First-principles data

Crystal & Symmetry & System & Theory & Remark & Result \\
\hline
amorphous In-Ga-Zn oxide (In:Ga:Zn = 2:1:1) & - & O atom (bonded to 2 In and 1 Zn; 3.33 Å from the defect) at an O vacancy (charge 0; the missing O was bonded to 4 In; nearest metals In at 1.9 Å, In at 2.2 Å, In at 2.6 Å, In at 2.7 Å and Zn at 3.2 Å) & LAK on r²SCAN geometries & such values missed their lab check; a learned potential made the glass & quadrupole coupling C_Q of ¹⁷O 2.62 MHz \\
La$_4$C$_5$Cl$_2$ & C2/m & r2SCAN-relaxed structure, b < c < a & r²SCAN + Boltzmann transport with a constant mean free path & this method missed its lab check; the bands' parts of the mean Hall coefficient nearly cancel, so unequal scattering could change even its sign & ordinary weak-field Hall coefficient at 295 K (negative if electron-like) (averaged over directions) -4.20 ×10⁻¹⁰ m³/C \\
amorphous Ga-Zn mixed oxide with a molar Ga-to-Zn ratio of 5:1 & - & O atom (bonded to 2 Ga at 1.77 to 1.79 Å), sample 1, generated by quenching, no defect introduced & HSE06 on r²SCAN geometries & such values missed their lab check; a learned potential made the glass & quadrupole coupling C_Q of ¹⁷O 5.73 MHz \\
reaction SiF$_2$(SH)(g) → SiF$_2$(g) + SH(g) & - & - & ωB97M-V//ωB97X-D3(BJ) & not checked against measurements & bond dissociation energy at 0 K 1.60 eV \\
amorphous In-Zn oxide (In:Zn = 5:1) & - & O atom (of a hydroxyl; neighbours In at 2.26 Å (which has 6 O), In at 2.32 Å (5 O), In at 2.41 Å (6 O); H at 0.990 Å; 0.99 Å from the defect) at interstitial H (charge +1; as a hydroxyl; nearest metals In at 2.6 Å, In at 2.7 Å, In at 2.9 Å, In at 3.0 Å and In at 3.2 Å) & r²SCAN ΔSCF & a learned potential made the glass; without the cell's charged background, about 0.2 eV higher per unit of positive charge & core-level O 1s binding-energy shift (relative to its element's mean in the defect-free film) 1.57 eV \\
CF$_4$ on an initially clean (10$\bar{1}$0) surface of GaN & - & undissociated, 1.01 molecules/nm² & HSE06-D3//r²SCAN+rVV10 & not checked against measurements & adsorption energy (negative if bound) -0.23 eV \\
gas-phase reaction e + AsBr → As⁺ + Br + 2e & - & - & PBE0-D3(BJ)//ωB97X-D3(BJ) & not checked against measurements; an atom's spin-orbit lowering may be too small & thermochemical threshold energy at 0 K 12.56 eV \\
surface reaction C$_2$H$_5$(ads) + O(ads) → CH$_3$CH(ads) + OH(ads) on Ni(111) & - & - & r²SCAN+rVV10//rev-vdW-DF2 & the same calculation in rev-vdW-DF2 missed its lab check & activation barrier from the separately adsorbed reactants 1.16 eV \\
gaseous FeI2(CO)4 & - & name: tetracarbonyldiiodoiron & ωB97M-V//ωB97X-D3(BJ) & - & Fe 3d share of the extra electron's orbital in the relaxed anion 62 %; I 5p share of the extra electron's orbital in the relaxed anion 30 %; root-mean-square radius of the extra electron's orbital in the relaxed anion 2.1 Å \\
bond scission of adsorbed CH$_3$O that gives HCHO* and H* on ruthenium (0001) & - & - & harmonic transition-state theory on optB88-vdW//rev-vdW-DF2 & the same calculation in rev-vdW-DF2 missed its lab check on barriers & log10 of the forward rate constant in s⁻¹ (200 °C) 5.8; log10 of the forward rate constant in s⁻¹ (300 °C) 7.0; log10 of the forward rate constant in s⁻¹ (400 °C) 7.9; log10 of the backward rate constant in s⁻¹ (300 °C, per site at unit coverages) 7.0 \\
free film of θ (C2/m) Al2O3 & - & with water at a chemical potential of -1.5 eV from a free molecule's energy at 0 K, from bulk and surface energies alone & r²SCAN on r²SCAN+rVV10 geometries & the same calculation in r2SCAN+rVV10 missed its lab check & thickness below which it is more stable than the α (corundum, R-3c) phase (at that phase's density) 4.3 nm \\
Ru on Pd's site in free-standing monolayer PdSe2 (pentagonal) & - & - & rev-vdW-DF2 & - & most stable charge with Fermi level in mid gap 0.00 e \\
amorphous In-Ga-Zn oxide (In:Ga:Zn = 2:1:2) & - & Ga atom (with a share of the trapped electrons; neighbours O at 1.86, 1.91 and 1.91 Å; nearest metal Ga at 2.57 Å; 1.65 Å from the defect) at an O vacancy (charge 0; the missing O was bonded to 2 Ga and 1 Zn; nearest metals Ga at 1.4 Å, Ga at 1.7 Å, Zn at 2.0 Å, Zn at 3.0 Å and In at 3.2 Å) & LAK ΔSCF on r²SCAN geometries & not checked against measurements; a learned potential made the glass & core-level Ga 2p binding-energy shift (relative to its element's mean in the defect-free film) -0.39 eV \\
zinc blende Al$_{0.83}$Sc$_{0.17}$N doped with 16.7% La on the cation sites & - & no applied stress, one SQS realization with cell contents Al$_{32}$Sc$_8$La$_8$N$_{48}$ & r²SCAN+rVV10 & - & mean Bader charge of Al 2.47 e; mean Bader charge of Sc 1.85 e; mean Bader charge of La 1.78 e; mean Bader charge of N -2.25 e \\
amorphous SiO$_2$ surface at a coverage of 4.1 OH per nm² & - & O atom (in C3H9OSi; bonded to C and Si; accepting an H bond from O) of the adsorbed product of the step O-H* + SiMe3(OMe) → O-SiMe2(OMe)* + CH4, areal coverage of 0.69 per square nanometer & r²SCAN+rVV10 & one small patch, and a learned potential made the glass; the surface is metastable, as it has a lower form; the product may have lower forms & bond length O-C 1.43 Å; bond length O-Si 1.67 Å; hydrogen-bond length from H to its acceptor (accepted from O) 1.66 Å; height above the adsorbate-free surface's top heavy atom 0.1 Å \\
a free-standing (110) film of 8 cation layers cut from monoclinic (P21/c) HfO2 & - & with 3 × (O replaced by 2 F) on each face per 38 Å² cell & r²SCAN+rVV10 & not checked against measurements & mean bond length of F bound to 1 cation (at the surface) 1.88 Å; mean Bader charge of F bound to 1 cation (at the surface) -0.65 e; mean bond length of F bound to 2 cations (at the surface) 2.14 Å; mean Bader charge of F bound to 2 cations (at the surface) -0.75 e; mean bond length of O bound to 3 cations (at the surface) 2.07 Å; mean Bader charge of O bound to 3 cations (at the surface) -1.27 e \\
gas-phase DEA reaction SOF$_2$ + e⁻ → SF$_2$ + O⁻ & - & - & ωB97M-V//ωB97X-D3(BJ) & not checked against measurements & thermochemical threshold energy at 0 K 4.02 eV \\
monoclinic P21/c phase of HfO$_2$ with 3.12 cat.% Si and an uncompensated O-vacancy site fraction of 3.12% & - & no applied stress, one SQS realization with cell contents Hf$_{31}$SiO$_{62}$ & hybrid DFT (HSE06) & not checked against measurements & computed band gap (counting any defect levels) 2.18 eV \\
gas-phase addition of CH$_3$OH to WOCl$_4$ to form W(CH$_3$O)(OH)Cl$_4$ & - & - & ωB97X-D3(BJ) & - & Hirshfeld charge on the W in the first reactant 0.69 e; H-O distance (reacting bond in the second reactant) 0.96 Å; H-O Mayer bond order (reacting bond in the second reactant) 0.98 \\
carbon incorporated at one lattice site of the silicon plane that terminates the (112) surface of tetragonal WSi$_2$ & - & structural relaxation displaces carbon from the site & r²SCAN+rVV10 on rescaled rev-vdW-DF2 geometries & the same calculation in rev-vdW-DF2 missed its lab check on pure metals & substitution energy (C taken from gaseous CH4 minus 2 H2, Si returned to solid Si) 2.95 eV; segregation energy (from the like site 4.4 Å deep, negative if this site is favored) -1.95 eV \\
an O vacancy in amorphous In-Zn oxide (In:Zn = 1:3) & - & 153-atom sample no. 6, Fermi level at the conduction band minimum, against ½O2 & DFT (r2SCAN) & a learned potential made the glass; not checked against measurements & formation energy at the most stable site (charge +2) 1.21 eV; formation energy at the most stable site (charge 0) 2.87 eV \\
H-terminated diamond(111) (one H per surface C atom) & - & band of the C-H stretch of CH bonded to three C (4 modes per cell) at the reacting site before the step C-H* + SiMe3(NMe2) → C-SiMe3* + HNMe2, cell area 0.9 nm² & DFT-PBEsol & - & mean length of the stretching bonds 1.116 Å \\
amorphous form of Ga$_2$O$_3$ & - & O atom (bonded to 3 Ga; 2.96 Å from the defect) at interstitial H (charge -1; as H on metal; nearest metals Ga at 1.6 Å, Ga at 2.2 Å, Ga at 2.5 Å, Ga at 2.6 Å and Ga at 3.2 Å) & DFT (r2SCAN) & such values missed their lab check; a learned potential made the glass; usually not the lowest form at this charge; includes a lasting rearrangement of the glass & quadrupole coupling C_Q of ¹⁷O -5.00 MHz; field-gradient asymmetry η 0.89 \\
low-density a-InGaZnO$_4$ model with ρ = 5.24 g·cm⁻³ & - & O atom (bonded to 2 Ga and 1 Zn; 2.99 Å from the defect) at an O vacancy (charge 0; the missing O was bonded to 2 In and 1 Zn; nearest metals In at 1.6 Å, In at 1.7 Å, Zn at 2.2 Å, Ga at 3.2 Å and Zn at 3.3 Å) & HSE06 on r²SCAN geometries & such values missed their lab check; a learned potential made the glass & quadrupole coupling C_Q of ¹⁷O 3.78 MHz \\